First-principles data

According to PBE+D3(BJ), a sheet of HfSe2 (two layers, parallel, Se over Se) has an EA of 5.55 eV. According to HSE06@PBE, a sheet of Sb2SeTe2 (two layers, parallel, Te over Sb) (remark: doubtful) has an EA of 4.71 eV. At the DFT (PBE) level, a two-dimensional crystal of SnS₂ shows an EA of 5.19 eV. According to HSEsol, a sheet of CdF2 (two layers, turned 180°, F over Cd) (remark: doubtful) has an EA of 4.86 eV. According to PBE+D3(BJ), a sheet of WS2 (two layers, parallel, S over S) has an EA of 3.82 eV. According to rev-vdW-DF2, a two-dimensional crystal of ordered In₀.₅Ga₀.₅S (parallel bilayer, S-on-S stacking) (remark: doubtful) has an EA of 5.14 eV. At the PBE+D3(BJ) level, a sheet of CdCl2 (two layers, parallel, Cl over a deeper Cl) shows an EA of 4.23 eV. According to optB88-vdW, a sheet of Sb2Se3 has an EA of 5.10 eV. According to DFT (LDA), a sheet of PbSe (two layers, parallel, Pb over Se) (remark: doubtful) has an EA of 5.62 eV. According to PBE0@PBE, a two-dimensional crystal of GaTe (double layer, 180° relative rotation, Te facing a hollow of the other layer) has an EA of 3.40 eV. At the DFT (LDA) level, a two-dimensional crystal of ScBiSe₂Te (two monolayers in the same orientation, tellurium above selenium) (remark: doubtful) shows an EA of 4.07 eV. According to hybrid DFT (HSE06), a two-dimensional crystal of InS (180°-twisted bilayer, S-on-In stacking) has an EA of 4.34 eV. According to PBE+D3(BJ), a two-dimensional crystal of BiSbSeTe₂ (two monolayers in the same orientation, tellurium above antimony) (remark: doubtful) has an EA of 4.37 eV. At the DFT (PBEsol) level, a two-dimensional crystal of MoSeTe (180°-twisted bilayer, Se-on-Te stacking) (remark: doubtful) shows an EA of 3.51 eV. At the DFT (PBE) level, a two-dimensional crystal of WTe₂ shows an EA of 3.57 eV. At the PBE+D3(BJ) level, a two-dimensional crystal of InTe shows an EA of 3.80 eV. According to DFT (PBE), a sheet of PtS2 (two layers, turned 180°, S over S) has an EA of 4.69 eV. According to BLYP, a two-dimensional crystal of WSeTe (double layer, 180° relative rotation, Te facing a hollow of the other layer) (remark: doubtful) has an EA of 4.31 eV. At the rev-vdW-DF2 level, a sheet of GeSb2S4 (remark: doubtful) shows an EA of 5.15 eV. According to PBE+D3(BJ), a two-dimensional crystal of ordered In₀.₅Ga₀.₅Se (180°-twisted bilayer, Se-on-Ga stacking) (remark: doubtful) has an EA of 4.33 eV. According to PBE+D3(BJ), a sheet of InGaTe2 (two layers, turned 180°, Te over In) (remark: doubtful) has an EA of 4.25 eV. According to vdW-DF2, a sheet of ScSbSeTe2 (two layers, parallel, Te over Te) (remark: doubtful: the smearing may have much effect on the result) has an EA of 5.65 eV. According to hybrid DFT (HSE06), a two-dimensional crystal of WSe₂ (double layer, 180° relative rotation, Se facing a hollow of the other layer) has an EA of 3.45 eV. At the PBE+D3(BJ) level, a sheet of WSTe (two layers, turned 180°, S over Te) (remark: doubtful) shows an EA of 3.01 eV.